Crystal	Space group	System	Theory	Remark	V_F hopping barrier E_mig for the easiest percolating pathway [eV]
rhombohedral CrF3	R-3c	ion: F, by: vacancy, directions: 1	r2SCAN+U (on a learned potential's structures, which DFT didn't relax again where its forces were small, with any size correction from that potential's own relaxations)	here with no correction for the supercell's size	0.909
monoclinic F5FeK2	C2/m	-	r2SCAN+U (on a learned potential's structures, which DFT didn't relax again where its forces were small, with any size correction from that potential's own relaxations)	-	0.129
RbCrF4	P4/mbm	ion: F, by: vacancy, directions: 1	r2SCAN+U (on a learned potential's structures, which DFT didn't relax again where its forces were small, with any size correction from that potential's own relaxations)	here with no correction for the supercell's size	0.399
tetragonal CrF4Sr	I4/mcm	ion: F, by: vacancy, directions: 1	r2SCAN+U (on a learned potential's structures, which DFT didn't relax again where its forces were small, with any size correction from that potential's own relaxations)	-	0.392
monoclinic CsF3Fe	C2/c	-	r2SCAN+U (on a learned potential's structures, which DFT didn't relax again where its forces were small, with any size correction from that potential's own relaxations)	-	0.627
ErCrF6	Fm-3m	-	r2SCAN+U (on a learned potential's structures, which DFT didn't relax again where its forces were small, with any size correction from that potential's own relaxations)	-	0.771